According to TM, the (1 1 0) surface of tetragonal Sc-Hf-Ir compound Sc<sub>2</sub>HfIr<sub>3</sub> (P4/mmm, #123) (8.8 Å film) has an E<sub>vac</sub> − E<sub>F</sub> of 4.3 eV. At the r²SCAN level, the (10-11) surface of rhombohedral molybdenum nitride (Mo<sub>3</sub>N<sub>2</sub>) (R-3c, #167) (8.3 Å film) shows an E<sub>vac</sub> − E<sub>F</sub> of 4.0 eV. At the HSE level, the (0 1 0) surface of orthorhombic iron boride (Fe<sub>3</sub>B<sub>4</sub>) (Immm, #71) (7.4 Å film) (remark: doubtful) shows an E<sub>vac</sub> − E<sub>F</sub> of 5.1 eV. At the SOGGA level, the (001) surface of Nb3Ga2C (P4132) (3.5 Å film) shows an E<sub>vac</sub> − E<sub>F</sub> of 3.8 eV. According to GGA-PBEsol, the (10-10) surface of trigonal Mo-Zn compound Mo<sub>2</sub>Zn (P-3m1, #164) (11.5 Å film) has an E<sub>vac</sub> − E<sub>F</sub> of 4.0 eV. According to r2SCAN+rVV10, the (0 0 1) surface of tetragonal Cr-Ni compound CrNi<sub>2</sub> (I4/mmm, #139) (5.3 Å film) has an E<sub>vac</sub> − E<sub>F</sub> of 4.4 eV. According to GGA-PBEsol, a (010) film of BaSr2FeO5 (about 12 Å thick (on the ordered crystal's own axes), with S for the outermost O) (remark: doubtful) has an E<sub>vac</sub> − E<sub>F</sub> of 3.7 eV. At the HSE level, the (10-10) surface of Au3Cu (R-3m) (8.2 Å film) shows an E<sub>vac</sub> − E<sub>F</sub> of 5.0 eV. At the GGA-PBEsol level, the (10-11) surface of BaSi2 (P6/mmm) (14.5 Å film) shows an E<sub>vac</sub> − E<sub>F</sub> of 3.2 eV. At the DFT-LDA level, the (1 1 1) surface of L12 TiIr<sub>3</sub> (Pm-3m, #221) (6.6 Å film) shows an E<sub>vac</sub> − E<sub>F</sub> of 5.4 eV. At the DFT-LDA level, the (10-10) surface of hexagonal titanium silicide (Ti<sub>2</sub>Si) (P6<sub>3</sub>/mmc, #194) (3.8 Å film) shows an E<sub>vac</sub> − E<sub>F</sub> of 4.1 eV. According to GGA-PBEsol, the (11-20) surface of rhombohedral Ti-Ru-Zn compound Ti<sub>3</sub>Ru<sub>4</sub>Zn (R-3m, #166) (6.4 Å film) has an E<sub>vac</sub> − E<sub>F</sub> of 4.7 eV. According to GGA-PBEsol, the (1 0 0) surface of orthorhombic titanium vanadium oxide (TiVO<sub>4</sub>) (Pmma, #51) (3.8 Å film) (remark: doubtful) has an E<sub>vac</sub> − E<sub>F</sub> of 4.8 eV. According to GGA-PBEsol, the (1 0 0) surface of tetragonal nickel gallium arsenide (Ni<sub>7</sub>GaAs<sub>2</sub>) (I4/mmm, #139) (5.4 Å film) (remark: doubtful: the cells may differ in a second way, such as a distortion that only some of them made, so their differences needn't come from the stated change) has an E<sub>vac</sub> − E<sub>F</sub> of 4.6 eV. According to GGA-PBEsol, the (1 1 0) surface of orthorhombic Pd-Ag compound Pd<sub>4</sub>Ag (Immm, #71) (9.0 Å film) has an E<sub>vac</sub> − E<sub>F</sub> of 5.3 eV. According to r²SCAN, the (11-20) surface of rhombohedral vanadium cobalt nickel silicide (V<sub>2</sub>CoNiSi<sub>2</sub>) (R-3m, #166) (7.6 Å film) has an E<sub>vac</sub> − E<sub>F</sub> of 4.6 eV.